Calculated properties

crystal	space group	case	functional	remark	result
MgMn₂SnO₆	R3	hydrogen replacing oxygen (site 1 of 2), on 1 of 24 sublattice sites	DFT-r2SCAN	-	net spin moment of the cell 33 μB; largest spin moment on one atom 4.135 μB
Pb₂CdSeTe₂(112̄0) surface	P3m1	8.7-Å-thick slab	DFT-HSE06	-	calculated smallest direct gap 1.837 eV
HgAlBSnO₆	R3	-	SevenNet-l3i5 (machine-learned potential)	-	formation energy -1.71 eV/atom
purple plague (AuAl₂)	Fm3̄m	(311)-oriented surface, 16.3-Å-thick slab	PBEsol+D3	doubtful: it includes the strain energy of another functional's geometry	surface energy 1.94 J/m2
Ga₆N₅As	Cm	neutral missing nitrogen atom (site 3 of 5), supercell size: 24 atoms	MVS	-	density of states within about 0.4 eV of the Fermi level 0.135 states/eV per atom
beta-BaZrF₆(110) surface	-	6.3-Å-thick slab	r2SCAN+D3(BJ)-ATM	-	electron affinity 1.50 eV
Li₃SbNi₂O₆(010) surface	C2/m	8.9-Å-thick slab	DFT-HSE06	-	magnetic moment 0.33 μB/atom
In2Ga2P3As	Amm2	-	DFT-r2SCAN	-	lattice constant a 4.046 Å; lattice constant b 8.066 Å; lattice constant c 11.54 Å
Au₂CuPbTe₄	Fmm2	-	r2SCAN+rVV10	-	volume 30.6 Å³/atom
Mg₃Sc₂Co₂	P2/m	-	optB88-vdW	-	density of states within about 0.4 eV of the Fermi level 0.780 states/eV per atom
AlGa₃Te₃Se	Cm	-	rev-vdW-DF2	-	lattice constant a 6.960 Å; lattice constant b 4.026 Å; lattice constant c 16.74 Å; density 4.943 g/cm³; mean distance to the nearest neighbour 2.553 Å; mean distance from Al to its 4 nearest neighbours 2.529 Å
alpha′-CoFe	-	germanium replacing iron, on 1 of 16 sublattice sites	DFT-PBEsol	-	density of states within about 0.4 eV of the Fermi level 0.888 states/eV per atom; spin polarisation near the Fermi level -61.91 %; net spin moment of the cell 67.44 μB; largest spin moment on one atom 2.735 μB